Q: What does r2SCAN meta-GGA give for Rb (I4/mmm)?
A: The ΔHf is 0.00 eV atom⁻¹.

Task: estimate the r2SCAN meta-GGA result for triclinic Nb2V5Mo4 (No. 2).
Answer: ΔHf -0.05 eV atom⁻¹

Q: What does r2SCAN meta-GGA give for orthorhombic HfRhPdCu (No. 47)?
A: The ΔHf is -0.70 eV atom⁻¹.

Q: What does r2SCAN meta-GGA give for tetragonal Y3Pt5Cu2 (No. 127)?
A: The ΔHf is -0.98 eV atom⁻¹.

Task: estimate the r2SCAN meta-GGA result for monoclinic Mg18Al11 (No. 8).
Answer: ΔHf -0.01 eV atom⁻¹

Q: What does r2SCAN+U give for Ca3FeAlZr2SiO12 (I-42d)?
A: The ΔHf is -3.34 eV atom⁻¹.

Task: estimate the r2SCAN+U+rVV10 result for CrOBr2 (Immm).
Answer: ΔHf -1.11 eV atom⁻¹

Q: What does r2SCAN+rVV10 give for monoclinic Rb2CaSn2Se4 (No. 12)?
A: The ΔHf is -1.23 eV atom⁻¹.

Q: What does r2SCAN+rVV10 give for monoclinic K3CePm2Se6 (No. 12)?
A: The ΔHf is -2.04 eV atom⁻¹.

Task: estimate the r2SCAN meta-GGA result for MgIn2Ga3 (C2/c).
Answer: ΔHf 0.03 eV atom⁻¹

Q: What does r2SCAN meta-GGA give for triclinic Sr4PdTi3O12 (No. 2)?
A: The ΔHf is -3.00 eV atom⁻¹.

Q: What does r2SCAN meta-GGA give for rhombohedral Ba3Pd7Ga2 (No. 166)?
A: The ΔHf is -0.70 eV atom⁻¹.